hydroxylated α-Al2O3(1-102), with 4.1 terminal OH and 4.1 bridging OH per nm², surface Al atom (bonded to 5 O, and to O of the adsorbate; 1.7 Å below the adsorbate-free surface's top heavy atom) beside intact adsorbed MeOH, coverage 0.82 per nm² by HSE06 ΔSCF on r2SCAN+rVV10 geometries -> aluminum 2p3/2 core-electron binding energy shift (ΔCEBE) from the same level in the substrate 0.26 eV
the reaction CHCHCHCHCHCO* → CHCHCHCHCH* + CO* on Rh(100) by optB88-vdW//rev-vdW-DF2 (remark: not checked against measurements) -> reaction energy with each species adsorbed separately -0.44 eV
amorphous In-Ga oxide (In:Ga = 2:1), O atom (neighbours In at 2.08 Å (which has 5 O), In at 2.15 Å (5 O), In at 2.15 Å (5 O), In at 2.42 Å (6 O)), defect-free, quenched sample 1, 1 eV broadening, energy scale calibrated to ZnO's measured peak by r2SCAN with half a core hole (remark: not checked against measurements; a learned potential made the glass) -> O K-edge XAS peak cross-section (1st of 2 peaks) 1.37 Mb, maximum cross-section σ_max of O K-edge absorption peak 2 of 2 0.87 Mb
inward diffusion of O at the Si-terminated tetragonal MoSi2(112) surface, the most weakly bound atom of an adsorbed layer of 9.7 O atoms/nm² (8 per cell), with the others left on the surface, from its most stable site on the surface to that up to 2.15 Å deep by BEEF-vdW on rescaled rev-vdW-DF2 geometries (remark: not checked against measurements; the layer reconstructs the surface, and other reconstructions may be lower; metastable, as a structure with another adatom moved lies lower) -> overall ΔE‡ (no ZPE correction) 1.40 eV
Nb at the (11-21)[1-100] symmetric tilt grain boundary in hcp Ru, substituting for Ru 3.2 Å from the boundary plane, one solute atom per 0.84 nm² by r²SCAN (remark: this method missed its lab check) -> segregation energy relative to a substitutional site in bulk Ru (negative = favorable segregation) -0.07 eV
SiHCl3* → SiHCl2* + Cl* on the Ni-terminated (100) surface of δ-Ni2Si (b < a < c setting) with 2.9 PF3/nm² preadsorbed, 1.05 nm² cell by harmonic transition-state theory on rev-vdW-DF2 (remark: this method missed its lab check on clean surfaces' barriers; the layer rearranges into a higher form than its reference, and a lower one may exist; an adsorbed state may be short-lived; it may split as it lands) -> log10 kf(200 °C) in s⁻¹ 7.9, log10 kf(300 °C) in s⁻¹ 8.8, log10 kf(400 °C) in s⁻¹ 9.3
F_O defect in a-In-Zn-O (In/Zn = 1/2), at an O site originally bonded to Zn at 1.99 Å, In at 2.17 Å, In at 2.19 Å, In at 2.35 Å by HISS (remark: a learned potential made the glass; not checked against measurements; one site in one model) -> Fermi level, counted upwards from the conduction band minimum, at which the ion takes two electrons and parts into a neutral O vacancy and a distant ion (charge +1) 1.04 eV
monoclinic HfO2 (P21/c), S on O's site next to Ti on Hf's site, charge -2, spin 1, on the O site with 3 Hf at a mean 2.08 Å, about C1 symmetry, nucleus: O with 3 Hf at 2.09 to 2.21 Å and 1 Ti at 2.16 Å, 2.16 Å from the atom with the most spin by DD-PBE0 on HSE06 geometries -> a_iso(¹⁷O) 1.13 MHz, electron–nuclear dipolar coupling constant T for ¹⁷O (A∥ = A_iso + 2T) -1.47 MHz, CQ(¹⁷O) 0.30 MHz, ∫(ρ↑ − ρ↓) dV over the atom's Voronoi cell 0.049 electrons
reaction Al(C2H5)3* → Al(C2H5)2* + C2H5* on the Al/Sc termination of Al3Sc(111) precovered by acac at 2.5 per nm², 2.03 nm² cell, acac: acetylacetonate by harmonic transition-state theory on optB88-vdW//rev-vdW-DF2 (remark: the same calculation in rev-vdW-DF2 missed its lab check on clean surfaces' barriers; the layer rearranges into a higher form than its reference, and a lower one may exist; any barrier to entering the layer is left out; may be too fast, as any rise to the separated fragments isn't counted) -> base-10 logarithm of the reaction probability per incident gas molecule at 300 °C, if not blocked by the layer -0.2
β-Ga2O3 (C2/m), Ca at the Ga position complexed with Ge at the Ga position (CaGa–GeGa), in its lowest form at each charge by HSE06 (remark: not checked against measurements) -> P_min (q = 0), lowest principal value of the elastic dipole tensor Pij (P > 0 for expansion) 10.2 eV, P2 (q = 0), elastic dipole tensor eigenvalue with P1 ≤ P2 ≤ P3 (positive for expansion) 13.1 eV, largest principal value of the elastic dipole tensor in charge state 0 (positive for lattice expansion) 15.5 eV
In solute atom at a CSL interface of Mo(110) and Ru(0001), one solute atom per 1.05 nm², matched at 15:16 surface cells, rotated by 24.7°, Ru strained by 3% and 0.9% by GGA-PBEsol (remark: the same calculation in r2SCAN missed its lab check; an idealized interface, with no sites tried inside the Ru) -> Rice-Wang change in cleavage work per impurity atom (negative when embrittling), impurity left on the Mo side of the cleaved interface -1.72 eV
α-cristobalite SiO2(101) with 4.9 single silanols per nm², band of the Hf-O stretch of O bonded to Ge and Hf (mixed with the Ge-O stretch of O bonded to Ge and Hf; one mode per cell) at the reacting site after the step Ge-O-H* + HfCl4 → Ge-O-HfCl3* + HCl (earlier: GeCl4 binds at O-H and loses Cl as HCl, then H2O replaces the grafted group's Cl with OH, releasing HCl (three times)), 1.6 nm² cell by GGA-PBEsol (remark: not checked against measurements; the product may have lower forms) -> IR intensity per cell with the field normal to the surface 14 km/mol